N12 predicts that Hf₃Pd₃BiSb₂ (P6̄2m, #189) (remark: doubtful: the cell and its end members may not have kept one structure) has an energy of mixing from HfPdSb and HfPdBi in the P-62m structure of -13.31 meV/atom.